First-principles data

Formula, Space group, Case, Functional, Remark, Calculated Eg (direct) [eV], experiment
Pb3Se2Te(10-10) slab, "P-3m1, No. 164", 11.4 Å slab, HSE06, -, 1.325, -
BeHgS2, "Pna21, No. 33", -, HSE06, -, 2.613, -
SrScIn, P4/nmm, "(100) surface, 4.9 Å film", r2SCAN, doubtful: the gap is so narrow that the bands may be crossed or inverted, 0.410, -
Cs3AgF4, Immm, "(100) surface, 6.0 Å film", HSE06, -, 2.683, -
calcium orthostannate(100) slab, "Pbam, No. 55", 14.3 Å slab, HSE12s, -, 3.323, bulk Ca2SnO4 (Pbam): band gap 5.05 eV
RbAgHgSe2, "C2/m, No. 12", -, r2SCAN+D4, -, 0.347, -
CaSbO4(100) slab, "P-1, No. 2", 15.4 Å slab, LDA, -, 2.114, -
InGa2As2Sb(010) slab, "Cm, No. 8", 6.3 Å slab, PBEsol, -, 0.674, -
KTlCdSnTe4, I222, "(001) surface, 12.7 Å film", HSE06, -, 1.940, -
SrTiNiAs2(100) slab, "I-4m2, No. 119", 3.9 Å slab, HSEsol, -, 1.361, -
ZrTiTe3(010) slab, "P21/m, No. 11", 7.6 Å slab, HSE06, -, 0.525, -
lanthanum vanadate(001) slab, "I41/a, No. 88", 5.9 Å slab, HISS+SOC, -, 5.746, -